[r2SCAN+rVV10] SSeSi (I2_12_12_1): ΔHf = -0.62 eV per atom